{"compound": "rhombohedral Ho2SiBr2", "space_group": "R-3m, no. 166", "method": "HSE06", "remark": "4f levels left out", "computed band gap [eV]": 0.36}
{"compound": "monoclinic Sr2(O2)F2", "space_group": "C2/m, no. 12", "method": "HSE06", "computed band gap [eV]": 5.38}
{"compound": "rhombohedral Na2Ca3Cl8", "space_group": "R-3m, no. 166", "method": "r2SCAN", "computed band gap [eV]": 6.13}
{"compound": "tetragonal ScMgMo", "space_group": "P4/nmm, no. 129", "method": "LDA", "computed band gap [eV]": 0.00}
{"compound": "rhombohedral Nb5W2", "space_group": "R-3m, no. 166", "method": "r2SCAN", "computed band gap [eV]": 0.00}
{"compound": "monoclinic RaSm2Mo4O16", "space_group": "C2/c, no. 15", "method": "HSE06", "remark": "4f levels left out", "computed band gap [eV]": 5.05}
{"compound": "orthorhombic Pb5Bi3", "space_group": "Amm2, no. 38", "method": "r²SCAN+rVV10", "computed band gap [eV]": 0.00}
{"compound": "scheelite-type SrMoO4", "space_group": "I41/a, no. 88", "system": "start: r²SCAN", "method": "GW (G0W0 from r²SCAN)", "computed band gap [eV]": 6.23}
{"compound": "tetragonal AgInSiS4", "space_group": "I-4, no. 82", "method": "HSE06", "computed band gap [eV]": 2.91}
{"compound": "monoclinic ErCuW2O8", "space_group": "P2/c, no. 13", "method": "r2SCAN", "remark": "4f levels left out", "computed band gap [eV]": 1.11}
{"compound": "rhombohedral KDyTe2", "space_group": "R-3m, no. 166", "method": "HSE06", "remark": "4f levels left out", "computed band gap [eV]": 1.97}
{"compound": "triclinic Ca16TiGe15O48", "space_group": "P-1, no. 2", "method": "r²SCANh", "computed band gap [eV]": 4.07}
{"compound": "monoclinic Mg16Hf7TaO32", "space_group": "C2/m, no. 12", "method": "r2SCAN", "computed band gap [eV]": 0.88}
{"compound": "orthorhombic Sc2CoSn6", "space_group": "Cmmm, no. 65", "method": "r2SCAN", "computed band gap [eV]": 0.00}
{"compound": "Lu3TlC", "space_group": "Pm-3m", "method": "r2SCAN", "computed band gap [eV]": 0.00}
{"compound": "CuInSiSe4", "space_group": "I-4", "method": "DD-RSH-CAM with spin-orbit coupling", "computed band gap [eV]": 2.62}